First-principles data

[r2SCAN ΔSCF on r2SCAN+rVV10 geometries] clean W(110) surface, Si atom (bonded to 2 N and 2 C) of intact adsorbed SiMe2(NMe2)2, surface coverage 0.88 nm⁻² (remark: not checked against measurements; at best metastable, as a reacted form is lower; the hole is probably overscreened in this small cell): core-level Si 2p3/2 binding-energy shift (relative to Si bonded to 2 N and 2 C in gaseous SiMe2(NMe2)2, after adding the adsorbate-free surface's work function) = 1.03 eV, final-state (screening) part of the Si 2p3/2 shift (relative to Si bonded to 2 N and 2 C in gaseous SiMe2(NMe2)2, after adding the adsorbate-free surface's work function) = -1.97 eV
[PBEsol ΔSCF on r2SCAN+rVV10 geometries] bare RuAl(110), Si atom (in BrSi; bonded to Br, and to 2 Ru of the surface) of reacted SiBr4 (split into BrSi (on Ru), 2 × Br (on Al and Ru) and Br (on Ru)), coverage 1.00 per nm² (remark: not checked against measurements; other products may be lower): Si 2p3/2 BE shift from Si with 4 bonded Br neighbors in SiBr4 vapor (WF of the adsorbate-free surface added) = -4.86 eV
[r2SCAN ΔSCF on r2SCAN+rVV10 geometries] β-Si3N4 (0001) facet functionalized with OH at 6.0/nm² and NH at 6.0/nm², Si atom (in C3H9Si; bonded to 3 C, and to O of the surface) of the adsorbed product of the step O-H* + SiMe3(NMe2) → O-SiMe3* + HNMe2, surface coverage 0.67 nm⁻² (remark: not checked against measurements; the surface is metastable, as it has a lower form; the product may have lower forms): ΔBE(Si 2p3/2) vs. Si bonded to N and 3 C in Me3SiNMe2(g) = 0.64 eV, initial-state part of the Si 2p3/2 shift (relative to Si bonded to N and 3 C in gaseous SiMe3(NMe2)) = 1.37 eV, final-state (screening) part of the Si 2p3/2 shift (relative to Si bonded to N and 3 C in gaseous SiMe3(NMe2)) = -0.73 eV
[r2SCAN ΔSCF on r2SCAN+rVV10 geometries] amorphous SiO2 with 4.1 OH per nm², Si atom (in C2H8NOSi; bonded to H, O and N, and to O of the surface) of the adsorbed product of the step O-SiH(NMe2)2* + H2O → O-SiH(NMe2)(OH)* + HNMe2 (earlier: SiH(NMe2)3 binds at O-H and loses NMe2 as HNMe2), coverage 0.69 per nm² (remark: not checked against measurements; one small patch, and a learned potential made the glass; the surface is metastable, as it has a lower form; the product may have lower forms): core-level Si 2p3/2 binding-energy shift (relative to Si bonded to H and 3 N in gaseous SiH(NMe2)3) = 1.36 eV, initial-state part of the Si 2p3/2 shift (relative to Si bonded to H and 3 N in gaseous SiH(NMe2)3) = 1.52 eV, final-state (screening) part of the Si 2p3/2 shift (relative to Si bonded to H and 3 N in gaseous SiH(NMe2)3) = -0.16 eV
[PBEsol ΔSCF on r2SCAN+rVV10 geometries] bare NiAl(110) surface, Si atom (in H7NSi3; bonded to 3 H and N) of reacted trisilylamine (split into H7NSi3 (on Al and Ni) and 2 × H (on Ni)), surface coverage 1.08 nm⁻² (remark: not checked against measurements; other products may be lower): ΔBE(Si 2p3/2) vs. Si bonded to 3 H and N in SiH3(NSi2H6)(g) (adsorbate-free surface work function added) = -1.35 eV
[PBEsol ΔSCF on r2SCAN+rVV10 geometries] clean Cu(111) surface, Si atom (in Cl5Si2; bonded to 3 Cl and Si) of reacted Si2Cl6 (split into Cl5Si2 (on Cu) and Cl (on Cu)), surface coverage 1.14 nm⁻² (remark: not checked against measurements; other products may be lower): Si 2p3/2 CLS (reference: Si bonded to 3 Cl and Si in Si2Cl6 gas, adsorbate-free surface WF added) = -2.17 eV
[HSE06 ΔSCF on r2SCAN+rVV10 geometries] amorphous InGaZnO4 with 6.9 OH per nm², Si atom (in Cl3Si; bonded to 3 Cl, and to O of the surface) of reacted SiCl4 (split into Cl3Si (on O) and Cl (on Ga)), coverage 0.86 per nm² (remark: not checked against measurements; one small patch, and a learned potential made the glass; the surface is metastable, as it has a lower form; other products may be lower): ΔBE(Si 2p3/2) vs. gas-phase SiCl4 (reference Si bonded to 4 Cl) = -1.82 eV
[HSE06 ΔSCF on r2SCAN+rVV10 geometries] Si(100)-(2×1), with one OH and one H on each dimer, and every OH on the same side of the row, Si atom (in C3H9Si; bonded to 3 C, and to O of the surface) of the adsorbed product of the step O-H* + SiMe3(NMe2) → O-SiMe3* + HNMe2, coverage 0.85 per nm² (remark: not checked against measurements; the product may have lower forms): ΔBE(Si 2p3/2) vs. Si bonded to N and 3 C in Me3SiNMe2(g) = -0.50 eV
[HSE06 ΔSCF on r2SCAN+rVV10 geometries] pristine (0001) facet of α-phase Al2O3, Si atom (in C4H12NSi; bonded to 2 C and N, and to O of the surface) of the adsorbed product of the step SiMe2(NMe2)2 → SiMe2(NMe2)* + NMe2*, surface coverage 0.73 nm⁻² (remark: not checked against measurements; the product may have lower forms): ΔEb(Si 2p3/2) vs. gas-phase (CH3)2Si[N(CH3)2]2 (Si bonded to 2 N and 2 C) = 0.71 eV
[RPBE ΔSCF on r2SCAN+rVV10 geometries] bare TiN(100) surface, Si atom (in H9NSi3; bonded to 2 H and N, and to N of the surface) of reacted trisilylamine (rearranged), surface coverage 0.86 nm⁻² (remark: not checked against measurements; other products may be lower): ΔBE(Si 2p3/2) vs. Si bonded to 3 H and N in SiH3(NSi2H6)(g) (adsorbate-free surface work function added) = -2.70 eV
[RPBE ΔSCF on r2SCAN+rVV10 geometries] O-precovered Ru(0001) (0.25 ML, hcp sites, 2×2), Si atom (bonded to 4 O) of intact adsorbed Si(OEt)4, surface coverage 0.99 nm⁻² (remark: not checked against measurements; the hole is probably overscreened in this small cell): core-level Si 2p3/2 binding-energy shift (relative to Si bonded to 4 O in gaseous Si(OEt)4, after adding the adsorbate-free surface's work function) = 0.47 eV
[RPBE ΔSCF on r2SCAN+rVV10 geometries] clean, distorted cubic TaN(100) surface, Si atom (in C3H9Si; bonded to 3 C, and to Ta of the surface) of reacted SiMe3Cl (split into C3H9Si (on Ta) and Cl (on Ta)), surface coverage 0.65 nm⁻² (remark: not checked against measurements; the thin slab distorts; the surface is metastable, as it has a lower form; the slab is probably too thin, so it may be 0.4 eV off; other products may be lower): Si 2p3/2 CLS (reference: Si bonded to 3 C and Cl in gaseous SiMe3Cl, adsorbate-free surface WF added) = -4.20 eV
[RPBE ΔSCF on r2SCAN+rVV10 geometries] clean Mo(110) surface, Si atom (bonded to 3 C and Cl) of intact adsorbed SiMe3Cl, surface coverage 0.89 nm⁻² (remark: not checked against measurements; at best metastable, as a reacted form is lower): Si 2p3/2 CLS (reference: Si bonded to 3 C and Cl in gaseous SiMe3Cl, adsorbate-free surface WF added) = -0.91 eV
[PBEsol ΔSCF on r2SCAN+rVV10 geometries] clean Rh(111) surface, Si atom (bonded to 2 Cl, and to 3 Rh of the surface) of intact adsorbed SiCl2, surface coverage 1.01 nm⁻² (remark: not checked against measurements; at best metastable, as a reacted form is lower): Si 2p3/2 BE shift from Si with 2 bonded Cl neighbors in SiCl2 vapor (WF of the adsorbate-free surface added) = -3.58 eV
[RPBE ΔSCF on r2SCAN+rVV10 geometries] bare Ir(111), Si atom (in SiH; bonded to H, and to 3 Ir of the surface; one of 2 alike) of reacted Si2H6 (split into H2Si2 (on Ir) and 4 × H (on Ir)), coverage 0.98 per nm² (remark: not checked against measurements; other products may be lower): Si 2p3/2 CLS (reference: Si bonded to 3 H and Si in Si2H6 gas, adsorbate-free surface WF added) = -1.38 eV
[HSE06 ΔSCF on r2SCAN+rVV10 geometries] hydroxylated monoclinic HfO2(-111), with 2.3 terminal OH and 2.3 bridging OH per nm², Si atom (bonded to 3 Cl and Si, and to 2 O of the surface) of intact adsorbed Si2Cl6, coverage 0.76 per nm² (remark: not checked against measurements; partly dissociated, with a bond stretched by over 18%; at best metastable, as a reacted form is lower): Si 2p3/2 core-level shift (CLS) from the line of Si with bonds to 3 Cl and to Si in gas-phase Si2Cl6 = -1.86 eV
[RPBE ΔSCF on r2SCAN+rVV10 geometries] clean NiSi(010) (Pnma setting, b the shortest axis), Si atom (in Cl4Si2; bonded to 2 Cl and Si, and to Si of the surface) of reacted Si2Cl6 (split into Cl4Si2 (on Ni and Si) and 2 × Cl (on Si)), surface coverage 0.89 nm⁻² (remark: not checked against measurements; the thin slab distorts; the surface is metastable, as it has a lower form; other products may be lower): Si 2p3/2 CLS (reference: Si bonded to 3 Cl and Si in Si2Cl6 gas, adsorbate-free surface WF added) = -3.54 eV